With DFT-r2SCAN, we obtain for Dy₂Ru₂GaSi₃ [P2₁/m] (remark: 4f moments left out) a total magnetic moment per atom of 0.00 μB/atom.
Calculations on MoPt₃ [I4/mmm] with DFT-r2SCAN yield a total magnetic moment per atom of 0.12 μB/atom.
With DFT-r2SCAN, we obtain for Nb₂Ga₅Ge [P-4m2] a total magnetic moment per atom of 0.00 μB/atom.
With r²SCAN+rVV10, we obtain for Sc₂Al₂Si₁₁C₁₁O₆ [P3m1] a total magnetic moment per atom of 0.00 μB/atom.
Calculations on CaHg₂Cd₂O₄(OH)Cl [R-3m] with HSE06+D3 yield a total magnetic moment per atom of 0.00 μB/atom.
With r²SCAN+rVV10, we obtain for K₄ZnSe₃ [P2₁/m] a total magnetic moment per atom of 0.00 μB/atom.
Calculations on Cs₂₀BiAs₃S₁₆F₈ [P1] with HSEsol yield a total magnetic moment per atom of 0.00 μB/atom.
With DFT (LDA), we obtain for Ni₁₁AuSn₄Te₈ [P6₃/mmc] a total magnetic moment per atom of 0.00 μB/atom.